PBEsol run on Si: the Si(001) surface with 1 Cl and 2 H added, structure c50530 finished: E − E_start = -5.93 eV